Calculated properties

At the r2SCAN+rVV10 level, the reaction O-H* + CoCp(CO)2 → O-Co(CO)2* + CpH (CoCp(CO)2 = dicarbonyl(cyclopentadienyl)cobalt) on amorphous SiO<sub>2</sub> surface with an OH density of 4.1 nm⁻² (slab cell with a surface area of 1.45 nm²) (remark: this method missed its lab check on barriers; a lower path may exist; one patch of a glass that a learned potential made; other bonds change too; the slab has a lower form) shows an E<sub>TS</sub> − E<sub>IS</sub>, with the adsorbed state as initial state (IS) of 2.10 eV and a TS energy relative to separated reactants of 1.12 eV.